First-principles data

* monoclinic zirconia, aluminum–scandium defect pair (AlZr–ScZr), charge -1, spin 1/2, about C1 symmetry, nucleus: Sc with 7 O at 2.06 to 2.37 Å, part of the defect, 2.37 Å from the atom with the most spin: r²SCAN on HSE06 geometries (remark: transition-metal guests' couplings missed their lab check; this charge is never the stable one) isotropic ⁴⁵Sc hyperfine coupling constant A_iso -11.3 MHz, axial ⁴⁵Sc HFC parameter b (A∥ = A_iso + 2b) 0.29 MHz
* ordered Hf₀.₅Zr₀.₅O₂ (Pc), scandium–tantalum defect pair (ScHf–TaHf), polar orthorhombic phase, Hf and Zr in alternate (001) planes, charge +1, spin 1/2, about C1 symmetry, nucleus: Sc with 7 O at 2.11 to 2.42 Å, part of the defect, 2.16 Å from the atom with the most spin: DD-PBE0 on HSE06 geometries (remark: transition-metal guests' couplings missed their lab check) isotropic ⁴⁵Sc hyperfine coupling constant A_iso -14.1 MHz, axial ⁴⁵Sc HFC parameter b (A∥ = A_iso + 2b) -0.33 MHz
* MgO (Fm-3m), Li on Mg's site next to Sc on Mg's site, charge +1, spin 1/2, about Cs symmetry, nucleus: Sc with 6 O at 2.06 to 2.13 Å, part of the defect, 3.6 Å from the atom with the most spin: HSE (remark: transition-metal guests' couplings missed their lab check; HSE06, which gave the structure, may spread the hole too far) isotropic ⁴⁵Sc hyperfine coupling constant A_iso -0.71 MHz, axial ⁴⁵Sc HFC parameter b (A∥ = A_iso + 2b) 0.30 MHz